First-principles data

## ordered In0.5Sc0.5N (No. 8), with the lattice vectors of InGaN2
PBEsol results
average distance from each atom to its closest neighbor: 2.033 Å
average of the 4 shortest interatomic distances from the Sc site: 2.021 Å